Calculated properties

r2SCAN+D3(BJ) predicts that C2H6IP in Pbca, orthorhombic has a formation energy from the elements of -0.23 eV atom⁻¹.

PET-MAD-S 1.6 (machine-learned potential) predicts that ZrVW in Imma, orthorhombic (uniaxial strain ε = -1.2% along [001]) has a mean atomic volume of 17.6 A^3/atom.

HSE06 predicts that Fe9Co2Ni in P4/mmm, tetragonal has a mean atomic volume of 12.0 A^3/atom.

PBEsol predicts that InGaTe2 in I4/mcm, tetragonal has a Hill-averaged shear modulus G_H of 18.36 GPa, a Hill-averaged Young's modulus of 45.40 GPa, an elastic modulus C11 of 43.69 GPa, an elastic modulus C12 of 13.15 GPa, an elastic modulus C13 of 21.23 GPa and an elastic modulus C33 of 71.07 GPa.

HSEsol predicts that Mo4IrRhCu2 in P4/mmm, tetragonal has a N(E) within ~0.2 eV of E_F of 0.736 states/eV per atom.

LDA predicts that PuTl3 in Pm-3m has a N(E) within ~0.4 eV of E_F of 1.740 states/eV per atom and a maximum local spin moment of 5.265 μ_B.

PBEsol predicts that ZrW2TiC4 in C2/m, monoclinic has a mean atomic volume of 10.7 A^3/atom.

r2SCAN gives MnIrZn4 in C2/m, monoclinic (uniaxial ε_[100] = +1.5%, ε_⊥ = 0) a N(E) within ~0.4 eV of E_F of 0.227 states/eV per atom, a maximum local spin moment of 4.025 μ_B, a strain energy E_s of 2.192 meV per atom and a stress along the uniaxial loading direction (positive for tension) of 3.354 GPa.

PBEsol predicts that Cs2WOBr5 in I4mm, tetragonal (remark: doubtful: a missing or small moment may come from starting with too little spin, or none) has a N(E) within ~0.2 eV of E_F of 0.418 states/eV per atom.

r2SCAN+D3(BJ) predicts that C6H4Te4 in P21/c, monoclinic has a formation energy from the elements of 0.45 eV atom⁻¹.

PBEsol+SOC predicts that TiTa4Fe5 in P4/mmm, tetragonal has a magnetic moment per atom of 0.28 μB/atom.

r2SCAN+rVV10 predicts that Ge3Si6C5 in R3m, rhombohedral has a mean atomic volume of 12.8 A^3/atom.

SevenNet-0 (machine-learned potential) gives cubic LaAlO3 (-1% biaxial strain parallel to (001)) a strain energy E_s of 2.378 meV per atom and an average in-plane normal stress (+ tensile, − compressive) of -3.499 GPa.

optB88-vdW gives Pb3Hg3S2Se4 in P-3m1 (remark: doubtful: it includes the strain energy of another functional's geometry) a formation energy from the elements of -0.34 eV atom⁻¹.

HSE06 gives MgPd2 in Pnma, orthorhombic a mean atomic volume of 15.4 A^3/atom.

PBEsol predicts that MgZnSSe in Pm, monoclinic (+1.6% biaxial strain parallel to (001)) has an ε(0) of 8.6.